DFT results

Task: estimate the r2SCAN+rVV10 result for Cs4SnSiP4 [C2].
Answer: bulk modulus 19 GPa

Task: estimate the r2SCAN+rVV10 result for Br2 Cl1 I1 Pb2 [#26].
Answer: hole mass in the heaviest direction 10.3 mₑ, holes' distance to the next band at their edge 0.03 eV, electrons' least distance to the next band, among the states near their edge 0.04 eV, holes' least distance to the next band, among the states near their edge 0.00 eV, mean mass of the heavier carrier 1.38 mₑ and ratio of the heavier carrier's mean mass to the lighter one's 2.27

Task: estimate the r2SCAN+rVV10 result for As1 Na1 Zn1 [#62].
Answer: mean electron mass 0.08 electron masses

Task: estimate the r2SCAN+rVV10 result for F3 Sn1 [#225].
Answer: energy of formation -2.6 eV per atom